Simulation summary

HSE12 predicts that the (11-20) surface of CoAg in P3m1 (8.1 Å film) has a calculated band gap of 0.00 eV.